Simulation summary

r²SCAN gives magnesium atom replacing iridium at the Σ3 [1-10](112) symmetric tilt grain boundary in IrAl of CsCl type (substituting on the most compressed Ir site, one solute atom per 0.88 nm²) (remark: not checked against measurements) an energy of the segregated solute minus that of the solute on a substitutional site in bulk IrAl of -0.19 eV.